First-principles data

When LaCu2Sn (Pmmn) is calculated with r2SCAN, the elastic stiffness constant C11 is 150 GPa, the elastic stiffness constant C12 is 56.7 GPa, the elastic stiffness constant C13 is 60.7 GPa, the elastic stiffness constant C22 is 117 GPa, the elastic stiffness constant C23 is 59.4 GPa and the elastic stiffness constant C33 is 93.3 GPa.
When monoclinic K3TlNp2Te6 (C2/m, monoclinic) is calculated with r2SCAN+rVV10, the mean Bader atomic volume of potassium is 22.8 Å³, the mean Bader atomic volume of thallium is 30.2 Å³, the mean Bader atomic volume of neptunium is 23.2 Å³ and the mean Bader atomic volume of tellurium is 49.5 Å³.
We ran r2SCAN on rhombohedral NaGaTa(PO4)3 (R3c, rhombohedral) and found that its average net Bader charge per Na atom is 0.91 e, its average net Bader charge per Ga atom is 2.19 e, its average net Bader charge per Ta atom is 3.16 e, its average net Bader charge per P atom is 3.91 e and its average net Bader charge per O atom is -1.50 e.
We ran r2SCAN+rVV10 on Ge4SeS3 (P-1) and found that its Pugh's ratio B/G is 1.34, its speed of sound (longitudinal) is 3.67 km s⁻¹, its shear-wave speed c_s is 2.24 km s⁻¹, its mean sound velocity v_m is 2.48 km s⁻¹, its Debye temperature is 264 K and its minimum phonon thermal conductivity is 0.58 W m-1 K-1.
We ran r2SCAN+U on monoclinic Mg2V3O8 (C2/m, monoclinic) and found that its E_hull is 55 meV per atom and its crystal density is 3.98 g cm⁻³.
Experiment gives Gd2Ti2O7 (Fd-3m) a refractive index of 2.34 (film, approximate). When orthorhombic gadolinium titanate (Cmc21, orthorhombic) is calculated with r2SCAN shifted to the HSE06 gap, the refractive index n (λ → ∞) is 2.15, the high-frequency relative permittivity is 4.63, the refractive index at a wavelength of 589 nm is 2.20, the static electronic birefringence is 0.015, the birefringence at 589 nm is 0.015 and the Abbe number is 32.
We ran r2SCAN on orthorhombic EuAuCd (Pnma, orthorhombic) and found that its CIE L* is 80, its color coordinate a* is 0.00, its CIELAB b* (+ yellow, − blue) is 4 and its colour coordinate C* (CIELAB) is 4.
When triclinic C14H18Cl2N6O6 (P-1, triclinic) is calculated with r2SCAN+rVV10, the electron density-of-states effective mass is 7.2 m0, the CB effective density of states at 300 K is 4.8e+20 cm^-3, the energy distance from the lowest conduction band to the next is 0.10 eV, the hole mass is 4.6 m0, the valence band DOS mass is 4.6 m0 and the effective valence band density of states (300 K) is 2.5e+20 cm^-3.